{"compound": "Cd₂CoPtN", "space_group": "P4/mmm", "method": "HSEsol", "K0 [GPa]": 147}
{"compound": "Ti₆CoPt", "space_group": "I4/mmm", "system": "(001) biaxial strain, ε = -1%", "method": "MACE-MPA-0 (machine-learned potential)", "cell volume per atom [Å3/atom]": 15.8}
{"compound": "Mn₄FePtPd₄", "space_group": "P4mm", "system": "in the Mn₄FePtNi₄ lattice", "method": "MACE-MPA-0 (machine-learned potential)", "C44 [GPa]": 162.8, "Poisson's ratio from the Hill-averaged bulk and shear moduli": 0.352, "speed of sound (longitudinal, polycrystalline) [km s⁻¹]": 4.633, "isotropic aggregate VS [km s⁻¹]": 2.216, "ΘD (elastic) [K]": 317.7}
{"compound": "Ti₄FeAl₅", "space_group": "P4/mmm", "method": "EAM (force field)", "remark": "doubtful: it relaxed to a cell whose proportions differ from the given one's by over 8%", "cell volume per atom [Å3/atom]": 16.9}
{"compound": "CuAlSe2", "space_group": "Pmn21", "method": "PBEsol", "ΘD (elastic) [K]": 279.6}
{"compound": "C₄H₁₂I₄N₂", "space_group": "P1̄", "system": "at 3 GPa", "method": "r2SCAN+rVV10", "remark": "doubtful", "electron effective mass [m_0]": 1.14}
{"compound": "ordered Al₀.₂₅Ga₀.₇₅SI", "space_group": "Cm", "method": "DSH", "calculated minimum vertical band gap [eV]": 3.044}
{"compound": "ordered Sb₀.₅P₀.₅As₂Al₂", "space_group": "R3m", "method": "SCAN", "calculated energy gap [eV]": 0.00}
{"compound": "LiAlTi₂O₆", "space_group": "Pmm2", "method": "PBEsol", "remark": "doubtful", "electron effective mass [m_0]": 2.96}
{"compound": "Rb₂K₂AgAuP₂", "space_group": "Pm", "system": "(010) biaxial strain, ε = -1.5%", "method": "HSE06", "a [Å]": 6.261, "b-axis lattice constant [Å]": 12.58, "length of lattice vector c [Å]": 6.264, "density [g/cm3]": 4.302, "mean distance to the closest neighbouring atom [Å]": 2.889, "shortest Ag nearest-neighbour distance [Å]": 2.438}
{"compound": "CuRhAl₄", "space_group": "Cmmm", "method": "WC", "remark": "doubtful: it includes the strain energy of another functional's geometry", "enthalpy of formation [eV per atom]": -0.44}
{"compound": "ordered In₀.₅Al₀.₅Te", "space_group": "Cm", "method": "HSE06", "average nearest-neighbor distance at the 2-coordinate Te site [Å]": 2.630}
{"compound": "Sr₃Li₂Zn₂Sb₄", "space_group": "P3̄m1", "method": "MACE-MPA-0 (machine-learned potential)", "lowest zone-center optical phonon frequency (negative if imaginary) [1/cm]": 32.76}
{"compound": "C12H12Cl4N2Pt", "space_group": "P-1", "method": "HSE06+D3(BJ)", "calculated energy gap [eV]": 1.98}
{"compound": "Ga₅InN₆", "space_group": "Pmm2", "method": "PET-OMat-S (machine-learned potential)", "ΘD (elastic) [K]": 563.2}
{"compound": "GaSF", "space_group": "P3m1", "system": "at 0.5 GPa", "method": "GW (G₀W₀@r2SCAN)", "calculated energy gap [eV]": 5.45}
{"compound": "Sr₂Zn₇Al", "space_group": "P4̄m2", "method": "SevenNet-0 (machine-learned potential)", "lowest zone-center optical phonon frequency (negative if imaginary) [1/cm]": 40.04}
{"compound": "Hf4TaSe5Te5", "space_group": "P3m1", "method": "rev-vdW-DF2", "enthalpy of formation [eV per atom]": -0.95}
{"compound": "CsIH₆", "space_group": "R3̄m", "method": "HSE06+BSE", "median optical excitation energy [eV]": 3.970}
{"compound": "TiPd₂Au₄", "space_group": "C2/m", "method": "PBEsol", "cell volume per atom [Å3/atom]": 15.9}
{"compound": "K₂LiSb", "space_group": "Cmcm", "method": "B3LYP", "calculated minimum vertical band gap [eV]": 2.158}
{"compound": "KTlIn₂Cl₄", "space_group": "P2/m", "method": "PBEsol", "average nearest-neighbor distance at the 6-coordinate K site [Å]": 3.118}
{"compound": "Cs₂NaP", "space_group": "P6₃/mmc", "system": "in the Rb₂NaP lattice", "method": "B1WC", "calculated energy gap [eV]": 1.50}
{"compound": "FeGa₄", "space_group": "P4/mmm", "method": "MS1", "remark": "doubtful", "cell volume per atom [Å3/atom]": 16.7}
{"compound": "Ca3V2O8", "space_group": "C2/m", "system": "-2.25% uniaxial strain along [010]", "method": "HLE16", "calculated minimum vertical band gap [eV]": 3.387, "experiment": "unstrained Ca3V2O8 (R3c): optical gap = 3.5 eV (fundamental absorption boundary, optical absorption)"}
{"compound": "Be₂Mg₃Se₂Te₃", "space_group": "R3m", "method": "r²SCAN", "calculated energy gap [eV]": 1.94}
{"compound": "AuAgZn2", "space_group": "Fm-3m", "method": "HSE12", "calculated energy gap [eV]": 0.00}
{"compound": "UPdZn", "space_group": "P-62m", "method": "optB88-vdW+SOC", "remark": "not the ground state", "magnetization M [Bohr magnetons per atom]": 0.65}
{"compound": "Cu₂GeSSe₂", "space_group": "Cmc2₁", "method": "PET-MAD-S 1.6 (machine-learned potential)", "cell volume per atom [Å3/atom]": 20.4}
{"compound": "GeBi₂Se₂Te₂", "space_group": "R3̄m", "method": "PBEsol", "density of electronic states g(E) within roughly 0.2 eV on either side of the Fermi level [states/eV per atom]": 0.413}
{"compound": "ordered Zr₀.₅Ti₀.₅GeSe", "space_group": "P4mm", "system": "in the ZrTiSi₂Se₂ lattice", "method": "HSE12", "calculated energy gap [eV]": 0.00}
{"compound": "YbCo2Ga2", "space_group": "I4/mmm", "system": "-3% biaxial strain in the (001) plane", "method": "PBEsol", "elastic strain energy [meV/atom]": 9.145, "average in-plane normal stress (+ tensile, − compressive) [GPa]": -2.924}